Calculated properties

Calculations on the reaction (CH3)3CNH2* → CH3C(CH2)(CH3)NH2* + H* on Rh(111) precovered with 3.0 PF3 per nm² (1.01 nm² cell) with optB88-vdW//rev-vdW-DF2 (remark: the same calculation in rev-vdW-DF2 missed its lab check on clean surfaces' barriers) yield a forward activation barrier from the adsorbed reactant of 0.98 eV and a transition-state energy relative to that on the clean surface, both referenced to the gas phase of -0.11 eV. With CCSD(T)//ωB97X-D3(BJ), we obtain for the gas-phase reaction GaHF2 + H2 → GaH2F + HF (remark: the same calculation in ωB97M-V missed its lab check on activation energies; its basis overbinds saddles with such heavy atoms, so the barrier is probably too low) an activation enthalpy at 298 K relative to the separated reactants on the singlet surface of 108.2 kJ mol⁻¹. Calculations on an ordered monolayer of the alcohol C10H5F17O (R-OH → RO* + ½ H2, R = 1H,1H,2H,2H-perfluorodecyl) on pristine TiN(100) with rev-vdW-DF2 (remark: not checked against measurements; a small difference, which magnifies errors) yield a grafting energy per additional molecule between grafting densities of 2.80 and 3.20 nm⁻² (negative = favourable) of -2.5 eV and a grafting energy per additional molecule between grafting densities of 3.20 and 3.74 nm⁻² (negative = favourable) of -1.6 eV. With ωB97M-V/SMD//B3LYP-D4, we obtain for Si–Si oxidation by HO2⁻(aq) in silicon modeled as the SiH(SiH3)F-SiH3 cluster (with 3 more explicit water molecules and 1 mol dm⁻³ etchant, oxidation in more than one step, not the most favourable route found) (remark: this method missed its lab check; rough, as a constrained structure stands in for a saddle) a Gibbs energy of activation at 25 °C taken as the largest increase from the reactants or any preceding minimum of 32.9 kJ mol⁻¹. With HSE06 on r²SCAN+rVV10 geometries, we obtain for perovskite SrTiO3 with 6 Sr replaced by Ca and 6 Ti by Zr in a supercell of 8 formula units (SQS, no configurational averaging, zero stress, space group: P1) (remark: not checked against measurements) a calculated Eg of 4.9 eV. With r²SCAN ΔSCF on r²SCAN+rVV10 geometries, we obtain for an O atom (in CH3O3S; bonded to S, and to Zr of the surface; one of 2 alike) of reacted MeSO3H (split into CH3O3S (on Zr) and H (on O)) on hydroxylated m-ZrO2(-111) at a bridging OH coverage of 4.5 nm⁻² (areal coverage of 0.75 per square nanometer) (remark: not checked against measurements; other products may be lower) an initial-state part of the O 1s shift (relative to O bonded to S in gaseous MeSO3H) of 0.40 eV. With DD-PBE0 on HSE06 geometries, we obtain for substitutional Ag in diamond (carbon) (charge -2, spin 1/2, about Cs symmetry, nucleus: Ag with 12 C at 1.90 to 2.59 Å, part of the defect, 1.91 Å from the atom with the most spin) (remark: transition-metal guests' couplings missed their lab check; the orbital term is left out, and may be large) a ¹⁰⁷Ag dipolar hyperfine coupling T (A∥ = a_iso + 2T) of -37.8 MHz. Calculations on perovskite BaTiO3 with 1 Ba replaced by La and 1 Ti by Al in a supercell of 8 formula units (one quasi-random atomic arrangement, vanishing stress tensor, symmetry R3m, pseudo-cubic axes a, b, c from shortest to longest) with PBEsol (remark: the same calculation in PBEsol on the r2SCAN+rVV10 structure missed its lab check) yield an ε∞ along a of 6.04, a b-axis optical permittivity of 6.04 and an ε^∞_cc of 6.04. Calculations on the aqueous conversion of [Pb(C3H3O4)(H2O)3]⁺ (roughly square pyramidal, singlet, ligand bound by 2 carboxyl O, protonated at carboxyl O) to [Pb(C3H3O4)(H2O)2]⁺ (seesaw, singlet, ligand bound by 2 carboxyl O, protonated at carboxyl O) (balanced by liquid water; ligand, in any protonation state: malonate) with r²SCAN-D4/SMD//B3LYP-D4 with no outer waters (remark: not checked against measurements) yield a Gibbs energy change under standard-state conditions at 25 °C of 1.8 kJ mol⁻¹. With r²SCAN + one-dimensional multiphonon theory with HSE06 coupling, we obtain for a native O interstitial in periclase (magnesium monoxide) (total magnetic moment 1 μB for q = -1 and 0 μB for q = -2) (remark: one charge is never the lowest (negative U); the carrier changes its orbital on the way; one vibration describes it poorly; such values missed their lab check badly, and real capture can be far faster) an electron capture cross-section σn at 300 K via direct multiphonon emission, defect charge q = -1 before capture of 1.9e-21 cm². With HSE06 on r²SCAN geometries, we obtain for InGaZnO4:Ta (R3m, 11.1% substitution on the Ga site, [Ta] = 1.4×10²¹ cm⁻³) (crystalline, Ga and Zn in distinct layers, ordered neutral dopants, lattice constants fixed at pristine r2SCAN values, dopant site symmetry m, SOC neglected) (remark: this method missed its lab check; another form is close in energy, and other methods may prefer it) a calculated Eg(charged) − Eg(neutral) for the undoped host with as many extra electrons in jellium of -0.200 eV, a blue shift of the absorption edge of the undoped host at the same electron concentration in jellium of 1.808 eV, an electron optical effective mass (undoped host, same electron concentration, jellium background) of 0.593 m_e and a bare plasma energy of the jellium-doped host at the same electron density of 2.52 eV. Calculations on F_i diffusion in Co (cobalt metal) (space group P63/mmc) (ferromagnetic host exposed to F2 at 1 bar, treated as a dilute solid solution with no compound phases) with RPBE + harmonic transition-state theory (remark: not checked against measurements) yield a log10 permeability in atoms/(m·s) at 100 °C of -10.2, a log10 permeability in atoms/(m·s) at 400 °C of 2.5 and a log10 permeability in atoms/(m·s) at 800 °C of 8.4. Calculations on an O atom (neighbours Ga at 1.78 Å (which has 3 O), Ga at 1.88 Å (5 O), Zn at 1.93 Å (5 O); 2.77 Å from the defect) at an O vacancy holding one H (charge -1; as H on metal; the missing O was bonded to 3 Ga; nearest metals Ga at 1.6 Å, Ga at 1.7 Å, Ga at 2.1 Å, Ga at 3.4 Å and Ga at 3.5 Å) in amorphous indium gallium zinc oxide with an atomic ratio of In:Ga:Zn = 1:4:1 with r2SCAN (remark: not checked against measurements; a learned potential made the glass; metals trap two of the electrons, and in HSE06 such forms are almost never as stable as charge +1; without the cell's charged background, about 0.2 eV higher per unit of positive charge; with the core hole its sign may differ) yield an initial-state contribution to the O 1s binding energy shift from the average over O atoms in the defect-free film of -0.96 eV and an O 1s binding energy shift without final-state effects, relative to the same atom in the absence of the defect of -0.46 eV. With r²SCAN with half a core hole, we obtain for an O atom (neighbours Ga at 1.92 Å (which has 5 O), Ga at 1.94 Å (5 O), Zn at 2.03 Å (4 O), In at 2.43 Å (6 O)) in amorphous In-Ga-Zn oxide (In:Ga:Zn = 2:3:1) (defect-free, quenched sample 1, 1 eV broadening, energy scale calibrated to ZnO's measured peak) (remark: not checked against measurements; a learned potential made the glass) an O K-edge XAS peak cross-section (1st of 4 peaks) of 1.22 Mb, a X-ray absorption cross-section σ at the 2nd of 4 O K-edge peaks of 0.74 Mb, a peak absorption cross section σ_peak at the oxygen K edge (3rd peak out of 4) of 0.78 Mb and a maximum cross-section of the 4th of 4 peaks in the O K-edge absorption spectrum of 0.61 Mb. Calculations on the reaction SiHMe3 → SiMe3* + H* (dissociative adsorption) on clean Pt(111) (periodic surface cell, 1.07 nm²) with RPBE//r²SCAN+rVV10 (remark: not checked against measurements; its electronic state is in doubt) yield an E_rxn (product vs. separated reactants) of -0.73 eV and an energy of the product at the best site found, relative to the separated reactants of -0.81 eV. Calculations on the etch step *GeF2 + *O + HF(g) + HF(g) → *GeF2-F + *O-H + HF(g) (HF splitting its H-F bond over GeF2 and O, with a second HF as the proton's relay) on fluorinated tetragonal (rutile) GeO2(110) with surface densities of 5.6 nm⁻² terminal F and 5.6 nm⁻² bridging F (initial-state d(Ge–O) = 1.84, 1.84, 1.86, 1.86 Å, d(Ge–F) = 1.92, 1.92 Å, 1.07 nm² surface cell) with r²SCAN+rVV10 (remark: not checked against measurements; other bonds change too; sensitive to the slab's thickness; the product isn't quite the equation's) yield a reaction energy from separated reactants to separated products of 1.29 eV, a ΔE_rxn from isolated reactants to adsorbed products (before desorption) of 0.87 eV and an energy required to desorb the volatile reaction product of 0.42 eV.